Q: What does HSE06-D3(BJ)//r2SCAN+rVV10 give for the ligand transfer F* + PCl3 → Cl* + PFCl2, which hands Cl to a top Li atom (originally bonded to 5 F) on LiF(100) (1.18 nm² slab cell) (remark: not checked against measurements)?
A: The adsorption energy of the reactant in the initial state, negative when bound is -0.64 eV and the energy of reaction from isolated reactants to desorbed products, with the surface in its most stable structure found is -0.13 eV.